Calculated properties

With r2SCAN+rVV10, we obtain for Mg3SiPN5 in #186 a net magnetization of 0.00 Bohr magnetons per atom.
With DFT-r2SCAN, we obtain for Al2WO5 in #12 a cell volume per atom of 10.9 Å³ per atom.
With DFT-r2SCAN, we obtain for W2RhZn in #59 a formation enthalpy of 0.10 eV per atom.
Calculations on CsNiCoF6 in #74 with r2SCAN+U yield a volumetric mass density of 4.45 g/cc.
With PET-MAD, harmonic, on a structure that the potential relaxed and DFT didn't, we obtain for BaCu3SbO5 in #17 a frequency of the softest zone-centre optic mode with a machine-learning interatomic potential (negative when imaginary) of 26 cm^-1, an ω_max(Γ) (MLIP, no LO-TO splitting) of 738 cm^-1, a MLIP-predicted frequency of the softest cell-doubling mode (negative for an unstable mode) of 3 cm^-1, a frequency of the most unstable phonon mode with a machine-learned interatomic potential (negative, or 0 if all modes are stable) of 0 cm^-1, a MLIP maximum phonon frequency of 748 cm^-1 and an average vibrational frequency calculated with a machine-learned force field of 298 cm^-1.
With r2SCAN+rVV10, we obtain for Ge3C3Sb2 in #2 a net magnetization of 0.00 Bohr magnetons per atom.
With DFT-r2SCAN, we obtain for magnesium metasilicate (MgSiO3) in #194 a formation enthalpy of -2.77 eV per atom. As measured, MgSiO3 (enstatite (orthorhombic), Pbca) has a formation enthalpy of -1546.8 kJ/mol, or -3.2063 eV/atom (298.15 K).
Calculations on NbV2O6 in P-1 with r2SCAN+U yield a cell volume per atom of 12.3 Å³ per atom.
Calculations on zinc aluminum selenide (ZnAl2Se4) in #112 with DFT-r2SCAN yield a computed smallest valence-to-conduction band separation at the same k-point of 3.20 eV. In the lab, ZnAl2Se4 (I-4) shows a band gap of 3.5 eV (single crystal, 298 K).
Calculations on the (01-11) MnFe6In3GaTiO18 surface in #143 with r2SCAN+U yield an E_surf of 1.40 J/m^2.
Calculations on Ti4Si in #69 with DFT-r2SCAN yield a volumetric mass density of 4.44 g/cc, an energy above the convex hull of competing phases of 37 meV/atom, a cohesive energy (E_coh) of 5.07 eV per atom and a DOS at EF of 0.51 per eV per atom.
With r2SCAN+U, we obtain for Ca2CuO3 in Immm a computed smallest valence-to-conduction band separation at the same k-point of 1.99 eV.
Calculations on NaGaCr4S8 in #216 with DFT-r2SCAN yield a volumetric mass density of 3.50 g/cc, an energy above the convex hull of competing phases of 25 meV/atom and a cohesive energy (E_coh) of 4.01 eV per atom.
Calculations on AgCuPdO2 in #1 with DFT-r2SCAN yield a volumetric mass density of 7.96 g/cc, an energy above the convex hull of competing phases of 105 meV/atom, a cohesive energy (E_coh) of 3.77 eV per atom and a DOS at EF of 0.21 per eV per atom.
With DFT-r2SCAN, we obtain for Zr3Cd2B4 in R-3m a volumetric mass density of 7.03 g/cc, an energy above the convex hull of competing phases of 16 meV/atom, a cohesive energy (E_coh) of 5.63 eV per atom and a DOS at EF of 0.28 per eV per atom.
Calculations on Sc4CoPd3Sb4 in P-43m (double counting: fixed, bands: pbesol, kelvin: 600) with PBEsol+DMFT at 600 K with a fixed double counting, paramagnetic yield a DMFT-calculated electronic gap of the paramagnet of 0.0 eV, a mass enhancement m*/m from DFT+DMFT of 1.24, a γ per formula unit (DMFT) of 20.2 mJ/(mol K²), a maximum persistent local moment μ_loc (one Cartesian component, paramagnetic DMFT) of 0.33 μB and a max. local √⟨m_z²⟩ (DMFT) of 1.38 μB.
With r2SCAN+rVV10, we obtain for Ca4Be2As2S3 in #164 a formation enthalpy of -1.70 eV per atom.
Calculations on Au2TaF3 in #8 with DFT-r2SCAN yield a cell volume per atom of 18.2 Å³ per atom.
With r2SCAN+rVV10, we obtain for GdIBr in #186 a volumetric mass density of 6.08 g/cc, an energy above the convex hull of competing phases of 12 meV/atom and a cohesive energy (E_coh) of 4.15 eV per atom.
With DFT-r2SCAN, we obtain for TlPd2TiO5 in #47 a volumetric mass density of 7.83 g/cc, a cohesive energy (E_coh) of 4.74 eV per atom and a DOS at EF of 0.212 per eV per atom.
With r2SCAN+U, we obtain for CuTi3O6 in Pmma (no spin) a volumetric mass density of 4.34 g/cc and a DOS at EF of 0.048 per eV per atom.
Calculations on VMoF8 in P21 with HSE06+D3 yield a computed smallest valence-to-conduction band separation at the same k-point of 2.55 eV and a volumetric mass density of 3.49 g/cc.
With DFT-r2SCAN, we obtain for FeBeSi in I4mm a modulus of elasticity in shear of 189 GPa and a Young modulus of 440 GPa.
With DFT-r2SCAN, we obtain for Cu2TiO4 in #2 a net magnetization of 0.00 Bohr magnetons per atom.